DFT results

r2SCAN gives orthorhombic Al1 N2 Si1 Ti4 (Pmmn) a formation energy of -1.3 eV/atom.
HSE06+D3 predicts that BiSe (C2/m) has a formation energy of -0.1 eV/atom. Experimentally, BiSe (P-3m1) has a formation enthalpy of -46.1 kJ/mol (298.15 K).
r2SCAN+U gives triclinic Cs3 Cu1 O3 (P-1) a formation energy of -1.2 eV/atom.
r2SCAN predicts that tetragonal Ge3 Nb4 Ru1 (I4/mcm) has a formation energy of -0.5 eV/atom.